Calculated properties

crystal & theory & shortest N-Mo distance (adsorbate N, surface Mo) [Å] & r(N–H) within the adsorbate [Å] \\
\hline
NH adsorbed on Mo(110) & rev-vdW-DF2 & 2.08 & 1.03 \\